Calculated properties

Formula	Space group	Theory	Energy of formation [eV per atom]
Ga₄NP₂As	R3m, no. 160	GGA-PBE	-0.25